Calculated properties

*MoO(NH)(OH)Cl2 → *MoO(OH)Cl2 + *NH on β-Mo2N(001) (Mo/N-terminated) by r2SCAN+rVV10//rev-vdW-DF2 (remark: the same calculation in rev-vdW-DF2 missed its lab check; a lower path, on which other bonds change too, may exist; a much lower path may exist) => forward activation barrier from the adsorbed reactant 1.64 eV
surface reaction SiCH2CHCH2* → CH2CHCH2* + Si* on the Si-terminated NiSi2(111) surface by optB88-vdW//rev-vdW-DF2 (remark: the same calculation in rev-vdW-DF2 missed its lab check) => forward activation barrier from the adsorbed reactant 0.80 eV